Relaxed structures from a DFT study of these cases:
- N on O's site with added H near the interface of amorphous Al2O3 on amorphous InGa3Zn2O8
- N on O's site near the interface of amorphous Al2O3 on amorphous InGa3Zn2O8

They can include metastable forms and reference structures, such as a clean host or a free molecule. Learned potentials proposed many of the starting structures, and made any amorphous part.

A periodic cell (Al52Ga30HIn10NO157Zn20, charge +4, net moment 2 μB), relaxed in r2SCAN:
271
Lattice="11 0 0 0 11 0 0 0 25.3497" pbc="T T T"
O 7.834 9.422 0.212
Ga 8.263 3.947 0.262
O 0.279 9.925 0.28
In 2.504 3.886 0.423
O 5.472 7.143 0.423
Zn 7.496 0.364 0.641
Zn 3.655 0.651 0.697
Ga 9.563 9.132 0.911
Ga 5.508 5.246 0.955
Ga 3.411 7.317 1.012
O 8.892 5.508 1.085
O 5.904 3.256 1.182
O 3.651 5.443 1.187
In 10.944 6.214 1.234
O 1.497 7.733 1.212
O 8.96 2.851 1.596
O 3.053 2.286 1.655
Zn 10.894 2.898 1.657
O 3.306 10.073 1.727
O 0.386 1.035 1.756
Zn 1.45 9.697 1.886
O 8.969 10.596 2.098
O 6.238 0.4 2.161
O 0.742 4.491 2.281
O 9.813 7.82 2.3
Ga 6.015 2.143 2.611
Zn 8.239 6.41 2.708
O 5.981 5.574 2.782
O 3.948 7.787 2.786
O 7.192 8.017 2.966
Ga 10.278 0.408 3.107
Zn 8.688 3.658 3.281
Ga 2.812 2.006 3.427
Ga 3.867 9.842 3.446
In 7.265 10.025 3.382
Ga 5.613 7.319 3.474
O 0.355 9.856 3.564
O 4.619 2.605 3.84
Zn 4.723 4.64 3.88
O 0.873 6.742 3.885
Ga 10.652 8.112 3.918
O 7.225 2.495 3.972
Ga 1.205 4.827 4.026
O 2.92 0.346 4.135
O 9.931 1.86 4.241
O 8.709 5.264 4.255
Zn 2.73 7.135 4.273
O 5.435 9.654 4.381
O 1.693 2.935 4.516
O 3.035 5.22 4.616
O 8.57 10.681 4.899
O 2.956 8.875 5.049
Zn 1.609 10.321 5.047
Ga 8.253 1.515 5.206
O 5.214 7.152 5.294
Ga 5.463 2.483 5.527
O 5.871 4.301 5.641
O 9.975 8.051 5.603
Zn 10.704 2.858 5.756
O 0.425 4.692 5.758
Ga 4.622 8.8 5.996
O 6.593 1.159 6.122
In 7.807 4.951 6.127
In 2.384 3.876 6.431
Zn 10.638 6.328 6.443
O 8.716 2.886 6.49
Zn 4.806 5.778 6.571
In 8.957 9.542 6.624
O 0.572 10.393 6.62
O 4.004 2.444 6.693
O 4.482 10.396 6.998
O 6.974 9.117 7.231
O 0.95 2.408 7.308
O 9.063 5.861 7.448
Ga 6.258 10.812 7.378
Zn 1.734 0.625 7.512
O 1.049 7.127 7.514
O 3.397 5.136 7.69
Ga 0.754 8.873 7.683
O 6.233 5.898 7.904
O 4.173 7.982 7.869
O 8.724 0.244 7.986
Ga 4.424 1.959 8.402
In 8.009 2.191 8.449
Zn 2.681 6.753 8.417
O 10.022 9.021 8.482
O 6.078 1.172 8.707
Ga 3.827 9.744 8.683
O 1.995 9.505 8.844
O 3.123 0.771 8.864
In 6.138 7.791 8.868
Ga 0.369 2.651 9.049
Zn 8.876 5.043 9.137
Ga 5.652 4.781 9.301
O 7.256 3.911 9.357
O 9.697 3.209 9.46
O 4.452 3.34 9.628
O 5.437 9.669 9.642
Ga 9.572 10.847 9.643
O 0.16 0.871 9.704
O 1.521 3.922 9.714
Ga 9.492 7.917 9.843
O 7.76 7.425 10.136
Zn 1.795 0.011 10.242
O 5.16 6.197 10.407
O 10.024 6.241 10.423
Zn 6.328 0.192 10.508
O 8.247 0.946 10.52
Ga 2.957 3.275 10.688
O 2.165 6.888 10.697
O 9.832 9.427 10.976
In 0.734 5.337 11.197
O 2.838 9.808 11.278
O 2.458 1.687 11.462
In 9.261 2.553 11.523
Ga 3.784 6.229 11.553
Zn 8.202 6.263 11.657
O 3.038 4.588 12.029
Ga 2.099 8.351 11.971
O 5.405 0.606 12.138
O 0.103 3.516 12.081
O 5.695 3.703 12.143
O 8.314 4.413 12.144
Zn 3.617 0.125 12.442
O 10.323 1.145 12.829
Ga 1.109 1.583 12.765
Ga 9.864 9.08 12.781
O 3.555 7.513 12.886
O 8.378 7.839 13.081
O 0.595 8.366 13.097
N 5.35 3.2 13.213
O 0.52 5.783 13.342
O 1.991 0.116 13.546
Ga 6.263 1.181 13.621
O 7.947 2.058 13.685
Zn 3.474 3.671 13.737
Al 8.098 3.859 13.787
Al 0.295 4.12 13.827
O 1.617 2.866 14.005
H 7.58 6.052 14.074
Ga 7.295 8.722 14.324
O 9.609 10.04 14.303
O 7.141 5.266 14.444
O 6.758 10.461 14.371
O 9.686 3.919 14.473
Al 0.584 7.146 14.462
Ga 9.543 0.996 14.562
Al 3.75 7.544 14.678
O 4.16 5.754 14.971
O 5.824 7.654 15.019
O 3.389 9.305 15.147
Al 2.08 10.589 15.202
O 2.103 6.914 15.276
O 5.586 1.482 15.37
Al 5.796 5.772 15.59
O 3.299 3.509 15.724
O 10.338 7.591 15.658
O 10.74 1.959 15.814
O 0.878 4.37 15.801
Al 1.596 2.556 15.895
Al 2.588 5.261 15.9
Al 9.907 9.415 16.003
Al 6.632 0.18 16.099
O 8.558 0.251 16.142
O 2.479 1.037 16.125
O 8.109 8.484 16.115
O 0.666 9.916 16.059
Al 10.032 3.674 16.257
Al 4.771 2.726 16.375
O 5.859 4.156 16.496
O 8.304 2.96 16.581
O 9.114 5.216 16.64
Al 8.991 6.945 16.659
Al 4.063 9.403 16.791
O 5.728 9.851 16.771
Al 6.325 8.166 16.922
O 6.897 6.38 17.006
Al 7.506 4.438 17.158
O 4.354 7.7 17.183
Al 8.437 1.466 17.435
O 2.753 5.418 17.65
O 2.923 10.215 17.716
O 6.775 1.084 17.755
O 1.646 2.687 17.845
Al 1.174 9.692 17.807
O 4.337 1.973 17.931
Al 2.733 1.027 18.121
O 10.312 3.469 18.115
O 10.312 9.225 18.142
O 1.546 7.973 18.167
Al 3.08 7.067 18.279
Al 1.484 4.417 18.449
O 0.934 0.322 18.53
O 9.137 6.919 18.52
Al 0.051 1.92 18.63
O 0.271 5.702 18.579
O 6.862 8.35 18.595
O 9.489 0.99 18.687
O 7.757 4.81 18.88
Al 9.631 4.975 18.886
Al 7.325 6.66 18.93
Al 10.954 7.451 18.906
Al 5.67 1.637 19.039
Al 9.598 10.361 19.405
O 4.676 9.184 19.749
Al 6.391 9.649 19.79
O 3.569 6.749 19.929
O 3.002 0.738 19.952
O 6.243 2.915 20.15
O 6.069 6.303 20.11
O 2.01 4.259 20.163
O 8.11 10.021 20.187
O 5.993 0.444 20.279
O 0.518 1.979 20.318
Al 1.192 0.227 20.455
O 1.93 9.536 20.467
O 9.803 4.836 20.636
Al 6.136 4.619 20.684
O 0.138 7.44 20.66
Al 3.597 10.178 20.748
O 10.544 10.472 20.827
Al 4.979 7.656 20.888
Al 3.015 5.479 20.97
Al 1.393 3.034 21.322
O 4.436 4.515 21.444
O 6.433 8.692 21.409
Al 6.774 1.674 21.517
Al 0.075 5.831 21.569
Al 1.674 8.139 21.571
O 3.562 8.436 21.926
Al 7.801 9.657 21.915
O 8.412 2.41 21.959
O 1.83 6.295 21.979
Al 8.948 4.261 22.119
O 7.264 4.894 22.064
O 1.198 0.363 22.272
O 2.715 2.496 22.381
O 0.412 4.029 22.373
O 4.042 10.978 22.422
Al 10.752 10.268 22.606
O 7.095 0.145 22.672
Al 4.226 3.304 22.7
O 5.72 2.397 22.802
O 9.806 6.002 22.828
O 5.141 6.68 22.809
O 9.222 9.118 22.777
Al 2.622 0.826 23.066
O 0.845 8.828 23.06
Al 6.595 5.881 23.381
Al 4.232 8.036 23.498
Al 5.474 10.887 23.478
Al 8.842 1.815 23.582
Al 9.314 7.506 23.568
O 10.124 0.616 23.901
O 9.338 3.644 23.96
O 7.607 7.206 23.979
Al 0.105 4.024 24.084
O 5.463 9.214 24.079
O 4.162 3.534 24.438
O 2.925 7.986 24.643
O 2.21 0.549 24.721
Al 5.791 2.624 24.748
O 6.634 4.68 24.748
O 7.591 1.983 24.839
Al 1.102 8.399 24.798
O 5.215 0.892 24.907
O 0.973 5.231 24.983
O 10.315 7.724 25.009
Al 6.627 8.269 25.04
O 0.64 2.652 25.076
Al 0.511 0.782 25.25

A periodic cell (Al52Ga30HIn10NO157Zn20, charge +3, net moment 1 μB), relaxed in r2SCAN:
271
Lattice="11 0 0 0 11 0 0 0 25.3497" pbc="T T T"
O 7.878 9.373 0.217
Ga 8.342 3.922 0.297
O 0.311 9.915 0.313
In 2.551 3.876 0.424
Zn 7.551 0.311 0.633
O 5.589 7.167 0.646
Zn 3.657 0.634 0.682
Ga 9.602 9.098 0.928
Ga 5.547 5.216 0.957
Ga 3.44 7.318 1.04
O 8.968 5.482 1.122
O 5.862 3.182 1.19
O 3.691 5.442 1.188
In 0 6.195 1.233
O 1.525 7.727 1.231
O 9.008 2.812 1.618
O 3.037 2.259 1.657
Zn 10.952 2.888 1.698
O 0.405 1.012 1.795
O 3.314 10.082 1.751
Zn 1.462 9.694 1.933
O 6.273 0.34 2.122
O 9.005 10.558 2.122
O 0.794 4.489 2.32
O 9.866 7.787 2.317
Ga 6.027 2.069 2.607
O 5.997 5.49 2.801
Zn 8.311 6.378 2.75
O 3.95 7.79 2.81
O 7.256 7.973 3.068
Ga 10.296 0.386 3.152
Zn 8.7 3.582 3.319
Ga 2.793 1.97 3.428
Ga 5.635 7.256 3.371
In 7.293 9.999 3.392
Ga 3.866 9.857 3.476
O 0.373 9.829 3.617
O 4.622 2.509 3.843
Zn 4.734 4.54 3.87
O 0.945 6.725 3.933
Ga 10.696 8.075 3.944
O 7.238 2.404 3.971
Ga 1.264 4.816 4.072
O 2.848 0.322 4.157
O 9.945 1.841 4.294
O 8.708 5.195 4.28
Zn 2.789 7.149 4.344
O 5.453 9.784 4.387
O 1.745 2.954 4.535
O 3.111 5.22 4.732
O 8.597 10.648 4.928
O 3.018 8.898 5.087
Zn 1.611 10.267 5.144
O 5.236 7.211 5.21
Ga 8.247 1.472 5.257
Ga 5.435 2.395 5.545
O 5.823 4.218 5.62
O 9.98 7.975 5.609
Zn 10.653 2.896 5.818
O 0.493 4.669 5.816
Ga 4.747 8.868 5.97
In 7.726 4.957 6.134
O 6.599 1.136 6.189
Zn 4.724 5.827 6.389
O 8.698 2.849 6.536
In 2.404 3.833 6.51
Zn 10.661 6.288 6.496
In 8.971 9.462 6.631
O 3.978 2.398 6.721
O 0.51 10.26 6.692
O 6.944 9.037 7.127
O 4.559 10.392 7.056
O 0.909 2.402 7.362
O 9.07 5.782 7.401
O 1.16 7.051 7.479
Ga 6.362 10.778 7.496
Zn 1.522 0.569 7.628
O 6.222 5.903 7.67
O 3.577 5.08 7.8
Ga 0.707 8.749 7.8
O 4.184 7.95 7.883
O 8.517 0.152 8.022
Ga 4.344 1.824 8.414
In 7.921 2.231 8.496
O 9.946 8.929 8.545
Zn 2.722 6.727 8.566
In 6.168 7.748 8.749
Ga 3.819 9.692 8.684
O 6.037 1.18 8.762
O 3.044 0.636 8.853
Ga 5.334 4.738 8.902
O 1.979 9.343 8.951
Ga 0.292 2.622 9.11
Zn 8.915 5.063 9.131
O 7.082 4.028 9.298
O 9.604 3.169 9.49
O 0.106 0.765 9.597
O 4.387 3.212 9.642
O 5.498 9.662 9.608
Ga 9.471 10.777 9.649
O 1.501 3.858 9.745
O 7.703 7.178 10.041
Ga 9.408 7.827 10
O 5.176 6.078 10.247
O 10.217 6.216 10.154
Zn 1.742 10.905 10.279
O 8.183 0.919 10.541
Zn 6.249 0.214 10.553
Ga 2.923 3.185 10.738
O 2.314 6.736 10.697
O 9.714 9.409 11.014
Zn 7.11 5.573 11.058
In 0.713 5.298 11.181
O 2.912 9.769 11.295
O 2.325 1.596 11.423
In 9.159 2.501 11.607
Ga 3.995 6.07 11.666
Ga 2.184 8.25 11.889
O 8.247 4.365 12.028
O 5.288 0.907 12.118
O 0.014 3.468 12.067
O 3.163 4.438 12.089
Zn 3.562 0.163 12.452
O 5.762 5.391 12.68
Ga 1.033 1.563 12.789
Ga 9.837 9.121 12.846
O 10.245 1.084 12.864
O 3.594 7.457 12.877
O 0.601 8.324 12.97
O 8.308 8.03 13.099
O 0.555 5.705 13.285
O 1.926 0.071 13.521
N 5.89 4.295 13.488
Ga 6.305 1.21 13.576
O 7.889 2.154 13.622
Al 7.926 4.027 13.722
Zn 3.923 3.923 13.798
Al 0.192 4.074 13.818
H 7.858 6.51 13.778
O 1.471 2.824 14.023
Al 0.605 7.11 14.32
Ga 7.2 8.824 14.287
O 6.619 10.525 14.318
O 9.674 10.059 14.427
O 9.555 3.982 14.511
Ga 9.523 0.996 14.629
O 7.713 5.878 14.554
Al 3.75 7.568 14.673
O 4.156 5.8 15.021
O 5.759 7.718 14.977
O 3.393 9.32 15.13
O 2.076 6.927 15.225
Al 2.062 10.559 15.168
O 5.536 1.6 15.281
Al 5.881 5.846 15.412
O 10.256 7.462 15.417
O 3.284 3.529 15.622
Al 1.544 2.561 15.834
O 0.821 4.381 15.797
O 10.655 1.987 15.883
Al 2.528 5.263 15.856
Al 8.7 6.729 15.95
O 8.338 0.46 16.037
O 8.087 8.474 16.035
Al 9.977 9.197 16.02
O 0.71 9.784 16.034
Al 6.52 0.267 16.069
O 2.415 1.029 16.075
Al 4.769 2.832 16.329
Al 9.985 3.732 16.312
O 5.92 4.225 16.356
O 5.717 9.865 16.73
O 8.286 3.083 16.784
Al 4.053 9.41 16.784
O 9.136 5.312 16.873
O 6.9 6.407 16.918
Al 6.334 8.176 16.91
O 4.312 7.718 17.178
Al 7.439 4.552 17.278
Al 8.331 1.507 17.445
O 2.671 5.394 17.599
O 2.929 10.266 17.695
O 6.676 1.093 17.78
O 1.637 2.665 17.782
Al 1.186 9.701 17.772
O 4.315 2.075 17.868
Al 2.705 1.091 18.026
O 10.248 9.22 18.051
O 10.427 3.572 18.167
Al 2.995 7.041 18.201
O 1.514 8.025 18.206
Al 1.347 4.406 18.405
O 0.903 0.297 18.516
O 9.464 1.009 18.623
Al 0.035 1.928 18.585
O 0.276 5.799 18.594
O 6.861 8.406 18.575
Al 9.62 5.12 18.912
O 7.628 4.891 19.003
O 9.137 6.938 19.032
Al 10.896 7.492 18.977
Al 5.579 1.685 19.051
Al 7.404 6.8 19.107
Al 9.595 10.381 19.352
O 4.662 9.262 19.675
O 3.54 6.751 19.828
Al 6.393 9.719 19.756
O 3.01 0.869 19.859
O 1.988 4.249 20.11
O 6.255 2.908 20.155
O 6.047 6.398 20.175
O 8.093 10.13 20.175
O 5.851 0.456 20.29
O 0.514 1.969 20.276
Al 1.198 0.234 20.429
Al 6.226 4.663 20.62
O 9.875 4.783 20.639
O 2.085 9.621 20.575
Al 3.703 10.407 20.634
O 0.255 7.49 20.713
Al 4.904 7.749 20.685
O 10.583 10.408 20.764
Al 3.031 5.464 20.889
Al 1.408 3.018 21.287
O 6.413 8.711 21.344
O 4.478 4.545 21.377
Al 6.762 1.688 21.54
Al 0.129 5.832 21.555
Al 1.784 8.138 21.587
O 3.665 8.195 21.94
Al 7.794 9.65 21.891
O 8.431 2.374 21.972
O 7.331 4.882 22.049
O 1.879 6.234 21.973
Al 9.019 4.228 22.107
O 1.17 0.439 22.246
O 2.77 2.508 22.342
O 0.428 3.965 22.385
O 4.03 10.945 22.394
O 7.05 0.119 22.644
Al 10.784 10.254 22.572
Al 4.259 3.379 22.69
O 9.235 9.103 22.733
O 5.745 2.446 22.812
O 9.868 5.99 22.825
Al 2.622 0.84 23.045
O 0.917 8.86 23.07
O 5.129 6.398 23.286
Al 6.699 5.779 23.448
Al 4.284 7.874 23.53
Al 5.455 10.792 23.469
Al 8.873 1.798 23.599
Al 9.363 7.495 23.553
O 10.139 0.58 23.909
O 9.37 3.617 23.976
O 7.673 7.158 23.996
Al 0.145 3.986 24.091
O 5.501 9.119 24.059
O 4.184 3.511 24.446
O 2.214 0.532 24.698
Al 5.804 2.567 24.749
O 2.97 7.999 24.677
O 7.611 1.919 24.846
O 6.739 4.612 24.828
Al 1.15 8.415 24.812
O 5.197 0.841 24.862
O 1.013 5.194 24.992
O 10.366 7.721 24.998
O 0.65 2.623 25.108
Al 6.668 8.206 25.055
Al 0.525 0.762 25.267

A periodic cell (Al52Ga30HIn10NO157Zn20, charge +3, net moment 1 μB), relaxed in r2SCAN:
271
Lattice="11 0 0 0 11 0 0 0 25.3497" pbc="T T T"
O 7.875 9.364 0.209
Ga 8.344 3.924 0.289
O 0.309 9.906 0.302
In 2.555 3.868 0.411
Zn 7.534 0.301 0.632
O 5.593 7.155 0.628
Zn 3.651 0.638 0.679
Ga 5.552 5.21 0.947
Ga 9.598 9.091 0.924
Ga 3.448 7.308 1.02
O 8.964 5.484 1.127
O 5.859 3.182 1.18
O 3.695 5.434 1.177
In 0.004 6.19 1.249
O 1.531 7.719 1.221
O 9.002 2.825 1.624
O 3.039 2.264 1.663
Zn 10.947 2.879 1.689
O 3.306 10.082 1.741
O 0.401 1.004 1.772
Zn 1.458 9.676 1.923
O 6.259 0.342 2.13
O 8.99 10.554 2.114
O 0.784 4.473 2.329
O 9.865 7.788 2.326
Ga 6.024 2.079 2.603
O 6.011 5.49 2.789
Zn 8.311 6.388 2.753
O 3.96 7.788 2.785
Ga 10.295 0.379 3.124
O 7.254 7.978 3.071
Zn 8.684 3.634 3.307
Ga 2.801 1.987 3.437
Ga 5.636 7.254 3.367
In 7.277 10 3.397
Ga 3.866 9.86 3.459
O 0.361 9.823 3.604
O 4.629 2.53 3.85
Zn 4.744 4.563 3.871
O 0.935 6.716 3.905
O 7.247 2.422 3.952
Ga 10.693 8.066 3.961
O 2.864 0.333 4.148
Ga 1.254 4.812 4.078
O 9.969 1.825 4.274
O 8.714 5.224 4.306
Zn 2.789 7.127 4.292
O 5.435 9.764 4.4
O 1.734 2.936 4.563
O 3.099 5.205 4.701
O 8.577 10.654 4.927
O 2.966 8.888 5.037
Zn 1.598 10.298 5.108
Ga 8.276 1.494 5.216
O 5.202 7.193 5.193
Ga 5.448 2.439 5.55
O 5.865 4.247 5.62
O 10.025 7.985 5.654
Zn 10.693 2.879 5.798
O 0.495 4.678 5.825
Ga 4.647 8.83 5.959
O 6.629 1.184 6.186
In 7.777 4.969 6.188
Zn 4.776 5.815 6.414
O 8.737 2.865 6.494
In 2.411 3.844 6.516
Zn 10.666 6.27 6.573
In 9 9.505 6.638
O 4.002 2.408 6.737
O 0.541 10.293 6.682
O 4.51 10.409 7.005
O 6.988 9.095 7.191
O 0.894 2.415 7.397
Ga 6.293 10.79 7.389
O 9.102 5.75 7.526
O 1.175 7.03 7.544
Zn 1.576 0.603 7.604
O 6.274 5.941 7.696
Ga 0.753 8.753 7.746
O 3.598 5.064 7.778
O 4.172 7.984 7.771
O 8.673 0.205 8.011
Ga 4.383 1.864 8.443
In 7.937 2.188 8.414
O 9.997 8.916 8.516
Zn 2.799 6.712 8.566
O 6.052 1.113 8.742
Ga 3.807 9.715 8.653
In 6.13 7.771 8.761
O 3.064 0.682 8.865
O 1.988 9.392 8.91
Ga 5.399 4.775 8.974
Ga 0.242 2.622 9.139
O 7.061 3.924 9.185
Zn 8.722 5.04 9.26
O 9.538 3.114 9.572
O 0.103 0.796 9.699
O 4.41 3.233 9.685
O 5.399 9.609 9.653
Ga 9.509 10.763 9.653
O 1.485 3.828 9.782
Ga 9.471 7.824 9.931
O 4.942 6.244 10.055
O 7.696 7.387 10.107
O 10.075 6.157 10.338
Zn 1.748 10.924 10.261
Zn 6.239 0.138 10.531
O 8.169 0.773 10.602
O 2.233 6.783 10.691
Ga 2.938 3.179 10.762
O 9.843 9.385 10.991
In 0.756 5.288 11.158
O 2.863 9.776 11.295
O 2.323 1.603 11.467
In 9.116 2.348 11.648
Ga 3.977 6.13 11.599
Zn 7.399 6.629 11.861
Ga 2.147 8.264 11.894
H 9.27 5.11 12.012
O 5.269 0.848 12.091
O 10.835 3.497 12.07
O 3.135 4.498 12.066
O 8.347 4.854 12.135
Zn 3.56 0.125 12.457
O 5.755 5.615 12.534
Ga 1.039 1.484 12.816
Ga 9.86 9.126 12.816
O 3.578 7.478 12.863
O 10.236 1.015 12.969
O 8.234 8.092 12.984
O 0.586 8.297 12.987
N 5.911 4.455 13.245
O 7.721 2.401 13.309
O 0.526 5.665 13.261
O 1.916 0.008 13.539
Ga 6.315 1.23 13.507
Al 0.148 4.041 13.814
Zn 4.019 4.041 13.757
Al 7.872 4.193 13.772
O 1.398 2.788 14.008
Al 0.619 7.06 14.299
Ga 7.194 8.798 14.313
O 6.69 10.545 14.274
O 9.531 3.971 14.533
O 9.686 9.933 14.47
Al 3.769 7.552 14.656
Ga 9.734 0.824 14.775
O 7.556 5.681 14.794
O 4.188 5.788 15.02
O 5.761 7.722 15.015
O 3.41 9.296 15.126
O 5.574 1.625 15.228
O 2.092 6.892 15.195
Al 2.084 10.521 15.193
O 10.26 7.364 15.384
O 3.292 3.515 15.546
Al 5.887 5.845 15.54
Al 1.564 2.557 15.823
O 0.823 4.362 15.788
Al 2.536 5.239 15.845
Al 8.689 6.613 15.845
Al 6.535 0.281 16.021
O 8.352 0.498 15.997
O 10.701 1.954 15.951
O 8.1 8.382 16.012
O 0.714 9.745 16.04
O 2.428 1.018 16.055
Al 10.009 9.059 16.059
Al 4.756 2.809 16.311
Al 9.979 3.734 16.332
O 5.864 4.202 16.445
O 5.737 9.868 16.678
O 8.287 3.078 16.783
Al 4.076 9.394 16.779
O 9.138 5.314 16.93
Al 6.358 8.187 16.929
O 6.821 6.41 17.102
O 4.312 7.711 17.191
Al 7.429 4.536 17.29
Al 8.33 1.506 17.444
O 2.672 5.377 17.586
O 6.679 1.077 17.749
O 2.931 10.248 17.665
O 4.316 2.029 17.84
O 1.66 2.655 17.772
Al 1.198 9.675 17.784
Al 2.711 1.071 18.021
O 10.241 9.184 18.04
O 10.438 3.553 18.168
Al 2.996 7.023 18.202
O 1.506 7.998 18.205
Al 1.349 4.39 18.408
O 0.911 0.278 18.499
O 9.47 0.98 18.602
Al 0.045 1.907 18.564
O 0.276 5.778 18.603
O 6.906 8.468 18.573
Al 9.611 5.108 18.927
Al 5.585 1.67 19.032
O 7.639 4.843 19.027
Al 7.386 6.794 19.022
Al 10.885 7.462 18.994
O 9.129 6.92 19.069
Al 9.588 10.359 19.351
O 4.675 9.254 19.665
O 3.016 0.839 19.848
O 3.539 6.743 19.828
Al 6.405 9.724 19.773
O 6.252 2.893 20.14
O 2 4.236 20.106
O 6.055 6.403 20.136
O 8.102 10.144 20.205
O 5.864 0.452 20.28
O 0.527 1.953 20.257
Al 1.206 0.219 20.419
Al 6.261 4.663 20.574
O 9.895 4.753 20.648
O 2.082 9.598 20.553
Al 3.702 10.376 20.636
O 0.262 7.466 20.723
Al 4.917 7.739 20.676
O 10.596 10.386 20.749
Al 3.047 5.449 20.887
Al 1.416 3.002 21.277
O 4.5 4.538 21.359
O 6.411 8.712 21.353
Al 6.765 1.679 21.527
Al 0.147 5.805 21.564
Al 1.79 8.119 21.582
O 3.67 8.205 21.925
Al 7.797 9.639 21.906
O 8.431 2.365 21.966
O 7.334 4.878 22.032
O 1.899 6.22 21.976
Al 9.013 4.216 22.102
O 1.179 0.424 22.233
O 2.786 2.492 22.32
O 0.46 3.956 22.389
O 4.035 10.934 22.387
Al 10.79 10.239 22.562
O 7.056 0.114 22.65
Al 4.272 3.37 22.669
O 9.245 9.091 22.734
O 5.752 2.432 22.806
O 9.883 5.97 22.832
Al 2.629 0.833 23.034
O 0.922 8.847 23.063
O 5.132 6.402 23.26
Al 6.698 5.773 23.428
Al 9.371 7.48 23.55
Al 4.287 7.876 23.516
Al 5.458 10.79 23.466
Al 8.87 1.785 23.593
O 10.144 0.572 23.895
O 9.371 3.607 23.968
O 7.677 7.149 23.981
Al 0.145 3.986 24.088
O 5.502 9.116 24.056
O 4.186 3.505 24.428
O 2.217 0.532 24.688
Al 5.806 2.562 24.739
O 2.972 7.99 24.663
O 7.614 1.911 24.847
O 6.742 4.606 24.812
Al 1.149 8.403 24.805
O 5.198 0.836 24.863
O 1.009 5.19 25.001
O 10.365 7.71 25
Al 6.671 8.195 25.041
O 0.652 2.62 25.101
Al 0.525 0.755 25.252
